Formula & Symmetry & System & Theory & Highest spin moment of any atom [Bohr magnetons] & Magnitude of the largest atomic orbital magnetic moment [Bohr magnetons] & observed \\
\hline
U3Sb4 & I-43d & - & PBEsol+SOC & 1.657 & 2.628 & ordered moment 1.72 μB (Th3P4 type, for U, U1-4 sites, net moment along [001]) \\
monoclinic CrBiCl₆ & #5 & on the lattice of BiCrBr6 & AM05+U+SOC & 3.106 & 0.032 & - \\